First-principles data

monoclinic InGaZnO4 in P2/m, N incorporated on the O sublattice (NO), cation-ordered structure, O site coordinated by 2 Ga + 2 Zn, average distance 2.03 Å, total magnetic moment 2 μB for q = +1 and 1 μB for q = 0, metastable configuration for q = +1; HSE06 hybrid DFT (remark: one charge is never the lowest (negative U); such barriers missed their lab check, and real ones can be far lower); ΔEb for electron capture, q = +1 (classical, from potential energy curves along the configuration coordinate) 0.85 eV
free-standing ML InSe containing one (SH)_Se center; r²SCAN+rVV10; charge state with the lowest formation energy at midgap EF 1 e
quartz (SiO2) in P3_221, C–C complex (CSi–CSi), charge +1, C1 symmetry, local vibrational mode: the 3rd highest of 5; HSE06 at r²SCAN's lattice (remark: its lab check passed, but had no case like this); harm. freq. 1545 cm-1
the gas-phase dissociative electron attachment e⁻ + PH2(OH) → PH(OH) + H⁻; PBE0-D3(BJ)//ωB97X-D3(BJ) (remark: not checked against measurements); thermodynamic threshold (T = 0 K) 2.52 eV
SiH4 adsorbed on the Ru(10-11) surface; optB88-vdW//rev-vdW-DF2 (remark: the same calculation in rev-vdW-DF2 missed its lab check; some starts fell apart, so it may be short-lived); adsorption energy, with more negative values meaning stronger binding -2.09 eV
Si(100)(2×1) with two H atoms per dimer (one on each Si), etch step (*O)(*Si)(*SiH)SiF + HF(g) + H2O(g) → (*Si)(*SiH)SiF2···*OH + H2O(g) (HF adding across the Si-O back bond, with H2O as the proton's relay; O inserted in one of its back bonds), supercell cross-section 1.18 nm²; HSE06-D3(BJ)//r²SCAN+rVV10 with a CCSD(T) cluster correction (remark: not checked against measurements; a better way to the gas may need less); desorption energy E_des of the volatile product 0.69 eV
Cr single atom on pristine 1H-phase TaS2 monolayer, free-standing, adsorbed state, 48-atom supercell of the sheet; rev-vdW-DF2; φ on the metal-atom side 5.60 eV
amorphous Si3N4 film surface with NH2 and NH site densities of 4.3 and 4.3 nm⁻², respectively, bis(tert-butylimido)bis(dimethylamido)molybdenum adsorbed on a full inhibitor layer of acetylacetone (enol) (bound by Hacac + NH2* → C5H7O2* + NH3; 3.4 per nm²), simulation cell cross-section 1.16 nm²; r²SCAN+rVV10 (remark: not checked against measurements; crowded by its periodic images; one patch of a glass that a learned potential made; the slab has a lower form); energy of molecular adsorption, with negative values meaning bound -0.86 eV
freestanding ZrO2 membrane with (001) faces and 6 cation layers, derived from the polar oIII polymorph (Pca2_1), polar axis c, 1×2 cell, with 2 × (OH⁻ added on the positive face and H⁺ added on the negative face), doped with 2 N for O and 1 O vacancy per 53 Å² cell, dopants in the outermost cation layer at the polarization's positive face; PBEsol on r²SCAN+rVV10 geometries (remark: the same calculation in r2SCAN+rVV10 missed its lab check; includes a lasting rearrangement of the host; the doped film is only metastable with the dopants in the middle); segregation energy E_seg relative to the slab center (negative = favorable) -0.960 eV per N
hydroxylated (-111) surface of monoclinic HfO2 with 2.3 terminal OH/nm² and 2.3 bridging OH/nm², band of the bend of OH bonded to two Hf (the 3rd highest in wavenumber of 4 such; one mode per cell) at the reacting site after the step O-H* + Hf(OMe)4 → O-Hf(OMe)3* + MeOH, supercell cross-section 1.3 nm²; r²SCAN+rVV10 (remark: such values missed their lab check in r2SCAN+rVV10; the product may have lower forms); harm. freq. 849 cm-1; harmonic band position after H → D exchange 614 cm-1
wurtzite AlN alloyed with Sc at 16.7% of cation sites, where Sc-containing and Sc-free basal cation planes alternate, unstressed, Al40Sc8N48 simulation cell, collective (uniform) polarization switching through a layered hexagonal intermediate structure; r²SCAN+rVV10; transition-state volume per cation 20.81 Å3; c/a at the transition state 1.295; theoretical energy band gap (at the transition state) 3.01 eV
tetragonal BaTiO3 in P4mm, As on Ba's site, with the pure elements as reservoirs; HSE06 hybrid DFT (remark: the perfect host is probably unstable at 0 K; not checked against measurements); ΔHf (EF = E_VBM + Eg/2) 4.30 eV; ground-state defect charge for EF − EV = Eg/2 1 e; formation energy (charge +3, Fermi level at VBM) 1.61 eV; formation energy (charge +2, Fermi level at VBM) 1.93 eV; formation energy (charge +1, Fermi level at VBM) 2.62 eV